Crystal, System, Method, Remark, Result
MFM capacitor of tetragonal (P4mm) BaTiO3 (001) with its VN(001) top and bottom electrodes shorted, "17 cation planes thick, ending in TiO2, rock-salt VN strained to fit the film, abrupt single-domain model", PBEsol on r²SCAN+rVV10 geometries, "the same calculation in r2SCAN+rVV10 missed its lab check; carriers spilled into the film in r2SCAN+rVV10, so barriers and fields reflect a pinned band edge, not the interface; includes any change in the interface's bonding", switching-induced shift of the electron injection barrier (P away from minus toward the electrode) 0.10 eV
orthorhombic (Pca2_1) Hf0.5Zr0.5O2(001) ferroelectric capacitor with W(110) electrodes at zero bias, "8 cation planes thick, ordered alloy, bcc W strained to fit the film, abrupt single-domain model, polarization counted from cubic fluorite", LDA on r²SCAN+rVV10 geometries, the same calculation in r2SCAN+rVV10 missed its lab check; includes any change in the interface's bonding, switching-induced shift of the electron injection barrier (P away from minus toward the electrode) -0.23 eV
orthorhombic (Pca2_1) Hf0.5Zr0.5O2(001) ferroelectric capacitor with Mo(110) electrodes at zero bias, "8 cation planes thick, ordered alloy, bcc Mo strained to fit the film, abrupt single-domain model, polarization counted from cubic fluorite, with 1/2 O removed and 1/2 F added for each outermost cation at its top interface, at the bottom electrode", PBEsol with a finer k-mesh on r²SCAN+rVV10 geometries, the same calculation in r2SCAN+rVV10 missed its lab check; includes any change in the interface's bonding, switching-induced shift of the electron injection barrier (P away from minus toward the electrode) 0.21 eV
a shorted capacitor of wurtzite AlN (0001) between Co-ended CoAl(001) electrodes, "8 cation planes thick, CsCl-type CoAl strained to fit the film, abrupt single-domain model", RPBE on r²SCAN+rVV10 geometries, the same calculation in r2SCAN+rVV10 missed its lab check; includes any change in the interface's bonding, switching-induced shift of the electron injection barrier (P away from minus toward the electrode) 0.52 eV
"shorted KNbO3-based FeCAP (P4mm phase, (001) orientation) with Al(001) electrodes", "17 cation planes thick, ending in NbO2, fcc Al strained to fit the film, abrupt single-domain model", PBEsol on r²SCAN+rVV10 geometries, "the same calculation in r2SCAN+rVV10 missed its lab check; sensitive to the k-mesh; carriers spilled into the film in r2SCAN+rVV10, so barriers and fields reflect a pinned band edge, not the interface; includes any change in the interface's bonding", switching-induced shift of the electron injection barrier (P away from minus toward the electrode) -0.03 eV
MFM capacitor of tetragonal (P4mm) KNbO3 (001) with its VN(001) top and bottom electrodes shorted, "17 cation planes thick, ending in NbO2, rock-salt VN strained to fit the film, abrupt single-domain model", PBEsol on r²SCAN+rVV10 geometries, "the same calculation in r2SCAN+rVV10 missed its lab check; sensitive to the k-mesh; carriers spilled into the film in r2SCAN+rVV10, so barriers and fields reflect a pinned band edge, not the interface; includes any change in the interface's bonding", switching-induced shift of the electron injection barrier (P away from minus toward the electrode) 0.03 eV
short-circuited ZrN(111)/Pca2_1-HfO2(001)/ZrN(111) heterostructure with each electrode terminated by its N plane, "8 cation planes thick, rock-salt ZrN strained to fit the film, abrupt single-domain model, polarization counted from cubic fluorite", r²SCAN+rVV10, this method missed its lab check; the electrode is strained by up to 6.9%; an electrode reconstructed; includes any change in the interface's bonding, "switching-induced shift of the electron injection barrier (P away from minus toward the electrode) -1.21 eV; n-type SBH difference between polarization states (away from minus toward the electrode, scaled to large film thickness) -0.95 eV; effective electrode screening length (λ_eff) -0.076 angstrom"
P4mm PbTiO3(001) slab between two RuO2-terminated SrRuO3(001) electrodes held at the same potential, "25 cation planes thick, ending in PbO, cubic perovskite SrRuO3 strained to fit the film, abrupt single-domain model", spin-polarized r²SCAN+rVV10 on geometries relaxed without spin, "the same calculation in r2SCAN+rVV10 missed its lab check; carriers spilled into the film in r2SCAN+rVV10, so barriers and fields reflect a pinned band edge, not the interface; includes any change in the interface's bonding", switching-induced shift of the electron injection barrier (P away from minus toward the electrode) 1.40 eV
SrVO3(001)/wz-AlN(0001)/SrVO3(001) heterostructure in short circuit with SrO electrode termination at both interfaces, "8 cation planes thick, cubic perovskite SrVO3 strained to fit the film, single domain", LDA on r²SCAN+rVV10 geometries, "the same calculation in r2SCAN+rVV10 missed its lab check; an electrode reconstructed; an interface reacted; sensitive to spin; a band edge is near the Fermi level in r2SCAN+rVV10, so carriers may spill into the film; includes any change in the interface's bonding", switching-induced shift of the electron injection barrier (P away from minus toward the electrode) 4.05 eV
short-circuited Mo(110)/wurtzite Al0.75Sc0.25N(0001)/Mo(110) capacitor, "8 cation planes thick, ordered alloy with zigzag chains of the rarer cation, bcc Mo strained to fit the film, abrupt single-domain model", TASK on r²SCAN+rVV10 geometries, the same calculation in r2SCAN+rVV10 missed its lab check; the electrode is strained by up to 6.3%; includes any change in the interface's bonding, switching-induced shift of the electron injection barrier (P away from minus toward the electrode) -0.87 eV
short-circuited Rh(110)/wurtzite Al0.67Sc0.33N(0001)/Rh(110) capacitor, "8 cation planes thick, ordered alloy with zigzag chains of the rarer cation, fcc Rh strained to fit the film, abrupt single-domain model", r²SCAN+rVV10, this method missed its lab check; the electrode is strained by up to 5.0%; includes any change in the interface's bonding, "switching-induced shift of the electron injection barrier (P away from minus toward the electrode) 0.94 eV; n-type SBH difference between polarization states (away from minus toward the electrode, scaled to large film thickness) 1.03 eV; effective electrode screening length (λ_eff) 0.043 angstrom"
short-circuited NbN(111)/Pca2_1-Hf0.5Zr0.5O2(001)/NbN(111) heterostructure with each electrode terminated by its N plane, "8 cation planes thick, ordered alloy, rock-salt NbN strained to fit the film, abrupt single-domain model, polarization counted from cubic fluorite", LDA on r²SCAN+rVV10 geometries, the same calculation in r2SCAN+rVV10 missed its lab check; an electrode reconstructed; includes any change in the interface's bonding, switching-induced shift of the electron injection barrier (P away from minus toward the electrode) -1.27 eV